Simulation summary

Formula, Space group, System, Theory, Remark, Result
amorphous InGaZnO_x (In/Ga/Zn molar ratio 1/3/2), -, "Ga atom (bonded to 4 O; 3.60 Å from the defect) at an O vacancy holding one H (charge -1; as H on metal; the missing O was bonded to 2 Ga and 1 Zn; nearest metals Ga at 1.6 Å, Zn at 1.7 Å, Ga at 1.9 Å, Ga at 2.9 Å and Zn at 3.4 Å)", r2SCAN, "such values missed their lab check; a learned potential made the glass; it may ionize in a larger cell; metals trap two of the electrons, and in HSE06 such forms are almost never as stable as charge +1", gallium-71 quadrupolar coupling C_Q 18.8 MHz; EFG tensor asymmetry 0.53
amorphous In-Zn oxide (In:Zn = 2:1), -, "O atom (bonded to 3 In and 1 Zn at 1.90 to 2.40 Å), defect-free, quenched sample 7", HSE06 on r2SCAN geometries, such values missed their lab check; a learned potential made the glass, oxygen-17 quadrupolar coupling C_Q 0.88 MHz
reaction SiH2Cl2* → SiHCl2* + H* on Si-terminated CoSi2(111) precovered with 3.6 CO per nm², -, 1.12 nm² cell, optB88-vdW//rev-vdW-DF2, not checked against measurements, "surface reaction energy ΔE, each adsorbate in its own cell -0.33 eV"
scission of surface-bound Ir(CH2CHCH2)3 into surface-bound Ir(CH2CHCH2)2 and CH2CHCH2 on Ir(111) predosed with O to 5.0 atoms/nm², -, 1.61 nm² cell, optB88-vdW//rev-vdW-DF2, the same calculation in rev-vdW-DF2 missed its lab check on clean surfaces' barriers; any barrier to entering the layer is left out; DFT didn't follow the whole path, TS energy vs. gas-phase reactant -1.26 eV
alpha-Al2O3, R-3c, "Ca on Al's site next to Ge on Al's site, charge +1, spin 1/2, about C1 symmetry, nucleus: Al with 6 O at 1.80 to 2.01 Å, 1.99 Å from the atom with the most spin", r2SCAN on HSE06 geometries, the isotropic part lacks core polarization, isotropic hyperfine parameter a for ²⁷Al -13.3 MHz; b(²⁷Al) = (A_∥ − A_iso)/2 0.59 MHz
baddeleyite (ZrO2), -, "Ta-for-Zr substitution neighboring a La-for-Zr substitution, charge +1, spin 1/2, about C1 symmetry, nucleus: Zr with 7 O at 2.01 to 2.71 Å, 2.71 Å from the atom with the most spin", HSE06, "hardly checked against measurements for such a metal; a lower, rearranged state exists; the isotropic part lacks core polarization", ⁹¹Zr anisotropic hyperfine coupling constant b (A∥ = a + 2b) 0.52 MHz
Cu(P(CH3)3)(acac) adsorbed on Al-terminated θ-CuAl2(001) precovered with 21.9 Cu per nm², -, "1.83 nm² cell, acac: acetylacetonate", rev-vdW-DF2, the surface itself rearranges; a bond is so stretched that an adsorbate may be little more than its pieces; the layer rearranges into a lower form than its reference; an adsorbed state may be short-lived; it may split as it lands; the layer is metastable, adsorbate net charge from Bader charge analysis -0.29 e; ΔΦ_ads -1.00 eV; harmonic ν_max of the adsorbate 3053 1/cm
AsO2(C2O4)(OH)²⁻ (aq), -, "tetrahedral, singlet, ligand bound by 1 carboxyl O; ligand, in any protonation state: oxalate", B3LYP-D4/C-PCM with 12 explicit outer waters, -, d_av(As–O_carboxyl) 1.859 Å; mean As–O(oxido) bond length 1.659 Å; mean arsenic–oxygen distance for coordinated OH⁻ 1.733 Å; number of hydrogen bonds donated to outer-sphere water molecules 1; no. of H-bonds accepted from outer H₂O 9